DFT results

Ti2Zr2GeSi in P4mm by HISS -> calculated bandgap energy 0.00 eV
MnRh2Ga in Fm-3m, +1.5% [001] uniaxial strain by HSEsol -> calculated bandgap energy 0.00 eV
MgAl2O4 spinel, +1% [110] uniaxial strain by hybrid DFT (HSE06) -> calculated bandgap energy 7.09 eV
ScNbMoGa in P4mm, -0.5% (110) biaxial strain by hybrid DFT (HSE06) -> calculated bandgap energy 0.00 eV